DD-PBE0 on r2SCAN geometries predicts that an added La atom in a-SiCN:H (H content 39 at.%) (charge state +2, E_F at midgap, averaged over the lowest-energy site of each cell) (remark: not checked against measurements; the glass is a bond-switching model; the glass settled further in some cells) has a dissolution energy with respect to a free La atom of -2.91 eV.